First-principles data

* crystalline Re3Zn on amorphous Al2O3: DFT-r2SCAN (remark: a learned potential made the glass) work function of the separated electrode 5.015 eV, unrelaxed work of adhesion 1.518 J/m^2
* crystalline MoNbC₂ gate on a-Al₂O₃, with 4.5 interfacial O atoms per nm²: DFT-r2SCAN (remark: a learned potential made the glass) work function of the separated electrode 5.158 eV
* MoTl gate on a-Al₂O₃: DFT-r2SCAN (remark: a learned potential made the glass) work function of the separated electrode 3.714 eV, unrelaxed work of adhesion 0.443 J/m^2
* HfMg gate on a-HfO₂: DFT-r2SCAN (remark: a learned potential made the glass) work function of the separated electrode 3.498 eV, unrelaxed work of adhesion 2.449 J/m^2
* crystalline W₃MoC₄ gate on a-ZrO₂, with 4.5 interfacial O atoms per nm²: DFT-r2SCAN (remark: a learned potential made the glass) work function of the separated electrode 6.267 eV
* Lu₃Ni gate on a-ZrO₂: DFT-r2SCAN (remark: a learned potential made the glass) work function of the separated electrode 3.197 eV, unrelaxed work of adhesion 4.815 J/m^2
* crystalline NbTc gate on a-ZrO₂, with 2 interfacial O atoms per nm²: DFT-r2SCAN (remark: a learned potential made the glass) work function of the separated electrode 4.844 eV, unrelaxed work of adhesion 3.236 J/m^2
* Cd₃Ru gate on a-ZrO₂: DFT-r2SCAN (remark: a learned potential made the glass) work function of the separated electrode 3.833 eV, unrelaxed work of adhesion 0.572 J/m^2